Simulation summary

We ran DFT (r2SCAN) on an O atom (bonded to 1 Ga and 2 Zn; 2.97 Å from the defect) at interstitial H (charge +1; as a hydroxyl; nearest metals Ga at 2.4 Å, In at 2.6 Å, Ga at 2.8 Å, Ga at 2.9 Å and Zn at 3.0 Å) in amorphous-phase InGaZnO4 (remark: not checked against measurements; a learned potential made the glass; includes a lasting rearrangement of the glass; without the cell's charged background, about 0.2 eV higher per unit of positive charge; with the core hole its sign may differ) and found that its initial-state chemical shift of the O 1s binding energy from its mean in the defect-free film is -0.10 eV and its initial-state contribution to the O 1s binding energy shift, referenced to the same atom with no defect present is 0.08 eV.